Computed values

Formula	Space group	Method	Largest paramagnetic-state d-shell local moment at long times [Bohr magnetons]	Largest unscreened (instantaneous) d-shell local moment [Bohr magnetons]
tetragonal Ir2CoPt intermetallic	P4mm, no. 99	PBEsol+DMFT	0.707	1.622